First-principles data

r²SCAN predicts that an O atom (bonded to 1 Ga and 2 Zn; to 1 In, 1 Ga and 2 Zn without the defect; 3.26 Å from the defect) at an O vacancy holding two H (charge 0; as two H on metals; the missing O was bonded to 1 In, 1 Ga and 1 Zn; nearest metals Zn at 2.1 Å, In at 2.1 Å, Zn at 2.7 Å, Ga at 3.0 Å and Ga at 3.1 Å) in amorphous InGaZnO4 (cooled at 3 K/ps) (remark: such values missed their lab check; a learned potential made the glass) has a quadrupole coupling C_Q of ¹⁷O of 4.52 MHz and a field-gradient asymmetry η of 0.08.